DFT results

Within r2SCAN with spin–orbit coupling, holes in orthorhombic Cs2SiP2 [Ibam, #72] is found to have a Seebeck coefficient at 900 K and a carrier concentration of 1e+18 cm⁻³ of 658 μV K⁻¹, a Seebeck coefficient at 900 K and a carrier concentration of 1e+19 cm⁻³ of 460 μV K⁻¹, a Seebeck coefficient at 900 K and a carrier concentration of 1e+20 cm⁻³ of 267 μV K⁻¹ and a Seebeck coefficient at 900 K and a carrier concentration of 1e+21 cm⁻³ of 94 μV K⁻¹.
Within r2SCAN meta-GGA, Ca6HfO8 [Fm-3m] is found to have a mean linear expansion coefficient α at 100 K of 4.4 ppm/K, a mean linear expansion coefficient α at 200 K of 9.2 ppm/K, a mean linear expansion coefficient α at 300 K of 11.1 ppm/K, a mean linear expansion coefficient α at 400 K of 11.9 ppm/K, a mean linear expansion coefficient α at 500 K of 12.3 ppm/K and a mean linear expansion coefficient α at 700 K of 12.6 ppm/K.
Within r2SCAN+rVV10, monoclinic Cs3Sr2USe6 [C2/m, #12] is found to have a root-mean-square displacement of Cs along one axis at 0 K of 0.049 angstrom, a root-mean-square displacement of Sr along one axis at 0 K of 0.044 angstrom, a root-mean-square displacement of U along one axis at 0 K of 0.030 angstrom and a root-mean-square displacement of Se along one axis at 0 K of 0.046 angstrom.
Sr4Al6O12Se [I-43m] was studied in r2SCAN meta-GGA (remark: signs depend on the cell's orientation), where its electronic contribution to the electro-optic coefficient r41 equals 0.48 pm/V.
Within r2SCAN+U+rVV10, triclinic MnSO4·5H2O [P-1, #2] is found to have a ΔE_hull of 0.0 meV/atom and a mass density of 2.20 g/cm³. When it is measured, the density is 2.103 g/cm³ (288 K, specific gravity).
N-type conduction in rhombohedral GaAlSb2 [R3m, #160] was studied in HSE06 with spin–orbit coupling, where its (S²σ/τ)_max at T = 300 K subject to abs(S) ≥ 100 μV/K equals 1.2 ×10¹⁰ W/(m K² s) and its (S²σ/τ)_max at T = 600 K subject to abs(S) ≥ 100 μV/K equals 28 ×10¹⁰ W/(m K² s).
Within HSE06 with spin–orbit coupling, n-type conduction in rhombohedral CaAg6F8 [R-3, #148] is found to have a peak thermoelectric power factor per relaxation time at 300 K of 3.1 ×10¹⁰ W/(m K² s), a peak thermoelectric power factor per relaxation time at 600 K of 8.6 ×10¹⁰ W/(m K² s) and a peak thermoelectric power factor per relaxation time at 900 K of 15 ×10¹⁰ W/(m K² s).
Within r2SCAN meta-GGA, PrCo2B2 [I4/mmm] is found to have a phonon cutoff energy of 80 meV.
Within r2SCAN+U, cubic Co4B6O13 [I-43m, #217] (at 600 K) is found to have an isotope-pure lattice thermal conductivity (LTC) of 16 W/(m K), a constant-volume heat capacity of 3.74 MJ/(m³ K), a heat-capacity-weighted mean anharmonic linewidth relative to frequency (%) of 1.8 and a cubic anharmonic force as a percentage of the harmonic force at classical thermal displacements of 15.
Within r2SCAN+rVV10, MgSn5Te6 [C2/m] (at 300 K) is found to have a phononic part of the thermal conductivity for heat flow along the crystallographic a axis of 1.3 W/(m K), a phonon thermal conductivity along b of 1.2 W/(m K) and a lattice thermal conductivity along the c axis of 1.3 W/(m K).
Within HSE06 with spin–orbit coupling, holes in RuSbP [Pmn21] is found to have a Seebeck coefficient at 300 K and a carrier concentration of 1e+18 cm⁻³ of 502 μV K⁻¹, a Seebeck coefficient at 300 K and a carrier concentration of 1e+19 cm⁻³ of 307 μV K⁻¹, a Seebeck coefficient at 300 K and a carrier concentration of 1e+20 cm⁻³ of 134 μV K⁻¹ and a Seebeck coefficient at 300 K and a carrier concentration of 1e+21 cm⁻³ of 62 μV K⁻¹.
Within r2SCAN+rVV10 and r2SCAN, rhombohedral CaLaAsSe [R3m, #160] (remark: signs depend on the cell's orientation) is found to have a piezo constant e15 of -0.10 C m⁻², a piezo constant e22 of 0.08 C m⁻², a piezo constant e31 of 0.04 C m⁻² and a piezo constant e33 of 0.01 C m⁻².
Within r2SCAN meta-GGA, tetragonal Al2CO [P-4m2, #115] (at 600 K) is found to have a phononic part of the thermal conductivity for heat flow along the crystallographic a axis of 25 W/(m K), a phonon thermal conductivity along b of 25 W/(m K) and a lattice thermal conductivity along the c axis of 16 W/(m K).
monoclinic LiErP4O12 [C2/c, #15] was studied in r2SCAN meta-GGA, where its highest infrared-active longitudinal optical mode frequency equals 1340 cm⁻¹.
Within r2SCAN meta-GGA, kyanite (Al2SiO5) [P-1] (at 600 K) is found to have a grain-interior phonon thermal conductivity parallel to a at 100 nm grain size of 8.2 W/(m K), a lattice contribution to the thermal conductivity along b within one grain of size 100 nm of 7.0 W/(m K) and an intragrain lattice thermal conductivity along c for a grain size of 100 nm of 8.3 W/(m K).
Within HSE06 hybrid DFT, monoclinic MnP2S6 [C2, #5] is found to have an ion-clamped dielectric constant of 8.61, an index of refraction (n) of 2.93, a double refraction of 0.919, a R (below E_g) of 0.242 and an electronic polarizability of 32.2 Å³ per formula unit.